When the etch step (*N)2SiF2 + COF2(g) → (*N)SiF3 + *N(COF) (COF2 breaking the Si-N back bond; once the site has reacted with 1 HF) on amorphous Si3N4 with 4.3 F and 4.3 NH per nm² (at the Si that starts bonded to F at 1.58, F at 1.58, N at 1.72 and N at 1.74 Å, whose 1.72 Å bond breaks, 1.16 nm² cell) is calculated with r²SCAN+rVV10 (remark: not checked against measurements; one patch of a glass that a learned potential made; one site of one small amorphous model; the surface is metastable, as it has a lower form), the adsorption energy before reaction (negative if bound) is -0.47 eV and the reaction energy (from the separated reactants to the product, at the best site found) is -1.67 eV.